DFT results

PET-OMat-S (machine-learned potential) run on PdNi2 [P-3m1] finished: lowest q = 0 optical phonon frequency ν_opt (minus sign if imaginary) = 96.03 cm⁻¹
PBE run on LiFeF4 [Cmmm] (remark: not the ground state) finished: lowest q = 0 optical phonon frequency ν_opt (minus sign if imaginary) = 72.55 cm⁻¹
MACE-MPA-0 (machine-learned potential) run on Fe2RhCo [Fm-3m] finished: lowest q = 0 optical phonon frequency ν_opt (minus sign if imaginary) = 190.4 cm⁻¹
PET-OMat-S (machine-learned potential) run on InGa4As5 [R3m] finished: lowest q = 0 optical phonon frequency ν_opt (minus sign if imaginary) = 35.24 cm⁻¹
PBE+D3(BJ) run on Cu2WS2Se2 [Fmm2] finished: lowest q = 0 optical phonon frequency ν_opt (minus sign if imaginary) = 73.48 cm⁻¹
PBEsol run on RuNiSi4 [P4/mmm] finished: lowest q = 0 optical phonon frequency ν_opt (minus sign if imaginary) = 130.6 cm⁻¹
PBE run on SnGeSb2Te5 [Cm] finished: lowest q = 0 optical phonon frequency ν_opt (minus sign if imaginary) = -46.02 cm⁻¹
SevenNet-0 (machine-learned potential) run on Hf2ZrCN2 [I4mm] finished: lowest q = 0 optical phonon frequency ν_opt (minus sign if imaginary) = 92.36 cm⁻¹
PBEsol run on BaSrTiO4 [I4mm] (remark: doubtful) finished: lowest q = 0 optical phonon frequency ν_opt (minus sign if imaginary) = 68.48 cm⁻¹
PET-OMAD-S+D3(BJ) (machine-learned potential) run on YScCl6 [R3] finished: lowest q = 0 optical phonon frequency ν_opt (minus sign if imaginary) = 60.25 cm⁻¹
LDA run on GeBiSbTe4 [R3m] finished: lowest q = 0 optical phonon frequency ν_opt (minus sign if imaginary) = 36.49 cm⁻¹
PET-OMat-S (machine-learned potential) run on MnFe2Ni3 [P2/m] finished: lowest q = 0 optical phonon frequency ν_opt (minus sign if imaginary) = 113.3 cm⁻¹
EAM (force field) run on WMo6 [C2/m] finished: lowest q = 0 optical phonon frequency ν_opt (minus sign if imaginary) = 108.5 cm⁻¹
PBEsol run on InGaSb2 [P3m1] finished: lowest q = 0 optical phonon frequency ν_opt (minus sign if imaginary) = 30.54 cm⁻¹
MACE-MPA-0 (machine-learned potential) run on Li3Ga2AlO6 [C2/m] finished: lowest q = 0 optical phonon frequency ν_opt (minus sign if imaginary) = 154.2 cm⁻¹
MACE-MPA-0 (machine-learned potential) run on Pd2GeSi [Pmn21] finished: lowest q = 0 optical phonon frequency ν_opt (minus sign if imaginary) = 80.73 cm⁻¹